Calculated properties

Crystal; Symmetry; Method; Remark; Result
TaHf2Cr4Mo; Pmmm; r2SCAN; -; "D_calc 11.56 g/cm^3; average nearest-neighbor distance 2.625 Å; a-axis lattice constant 4.227 Å; lattice constant b 4.526 Å; c-axis length 6.320 Å; average distance from the Hf site to its 8 nearest neighbors 2.699 Å"
monoclinic hafnium oxide; P2₁/c, no. 14; PBEsol; doubtful; hole conductivity effective mass (directional harmonic mean) 2.616 m₀